Calculated properties

HSE06 gives wurtzite AlN with Ca on 33.3% of the cation sites and Ta on 16.7% of the cation sites (stress-free, one quasi-random Al24Ca16Ta8N48 cell) (remark: the same calculation in r2SCAN+rVV10 missed its lab check; functionals disagree widely) an electromechanical coupling kt² of 20.5 %.
HSE06 predicts that wurtzite GaN with Ca on 25% of the cation sites and Sn on 25% of the cation sites (stress-free, one quasi-random Ga24Ca12Sn12N48 cell, single domain) (remark: not checked against measurements) has an elastic constant C11 of 225 GPa, an elastic constant C12 of 106 GPa, an elastic constant C13 of 94 GPa, an elastic constant C33 of 218 GPa and an elastic constant C44 of 63 GPa.
HSE06+D3(BJ)//r2SCAN+rVV10 predicts that a cluster of 4 Cu atoms on a WSe2 monolayer (lowest form found, unreacted with the surface) (remark: the same calculation in r2SCAN+rVV10 missed its lab check) has a binding energy per atom against isolated adatoms (positive if bound) of 0.90 eV, a binding energy per atom against free atoms (positive if bound) of 1.95 eV and an energy to split into adsorbed clusters of 2 and 2 atoms of 1.45 eV.
HSE06 at r2SCAN's lattice gives the H interstitial (H_{i}) in indium gallium zinc oxide (P2/m, #10) (Ga and Zn ordered in rows, charge +1, C1 but nearly Cs symmetry) a bond length H-O (at the defect) of 0.966 Å and a distance H···O (to the nearest acceptor that the defect's H faces) of 2.105 Å.
transition-state theory on ωB97M-V//r2SCAN+rVV10 gives the reaction Mo(CO)6 → Mo(CO)5* + CO on (0001)-oriented 4H-SiC whose topmost Si atoms each carry one OH (0.98 nm² cell, gas at 10 Pa) (remark: r2SCAN+rVV10 missed its lab check on sticking probabilities; on the hexagonally stacked one of this polytype's two terraces) a log10 of the net rate per site in s⁻¹, ignoring competing reactions (150 °C) of -11.2, a log10 of the net rate per site in s⁻¹, ignoring competing reactions (250 °C) of -9.0, a log10 of the net rate per site in s⁻¹, ignoring competing reactions (350 °C) of -7.5 and a log10 of the net rate per site in s⁻¹, ignoring competing reactions (450 °C) of -6.3.
harmonic transition-state theory on r2SCAN+rVV10//rev-vdW-DF2 gives the CHNH2* → NH2* + CH* step on the Ni/Si-terminated NiSi(010) slab (bulk axes ordered b < a < c) (remark: the same calculation in rev-vdW-DF2 missed its lab check on barriers) a log10 of the forward rate constant in s⁻¹ (200 °C) of 4.0, a log10 of the forward rate constant in s⁻¹ (300 °C) of 5.7, a log10 of the forward rate constant in s⁻¹ (400 °C) of 6.9 and a log10 of the backward rate constant in s⁻¹ (300 °C, per site at unit coverages) of -0.8.
HSE06 gives interstitial O atom in the vicinity of the a-Al2O3/a-InGaZn4O7 interface (1.4 Å into the amorphous Al2O3 from interface 2, bonded to 2 Al + 1 In at charge +1, bonded to 2 Al + 1 In at charge -2) (remark: one site in one model; the glass itself may hold the carrier; the defect moves or rebonds away from this site; its depth differs with its charge; this method missed its lab check) a transition level above valence band of amorphous InGaZn4O7 (0/-2) of 1.49 eV, a transition level below conduction band of amorphous InGaZn4O7 (0/-2) of 0.99 eV, a transition level above valence band of amorphous Al2O3 (0/-2) of 1.51 eV and a transition level below conduction band of amorphous Al2O3 (0/-2) of 3.93 eV.
PBE0-D3(BJ)/SMD//B3LYP-D4 with 12 explicit outer waters gives the aqueous equilibrium [Ag(NH2OH)(H2O)2]⁺ + NH2OH ⇌ [Ag(NH2OH)2(H2O)2]⁺ (ligand, in any protonation state: hydroxylamine) (remark: the same calculation in ωB97M-V/SMD missed its lab check; the method's mean absolute error on like measurements is 2.2 log units) a log10 of the binding constant at 25 °C of 2.0.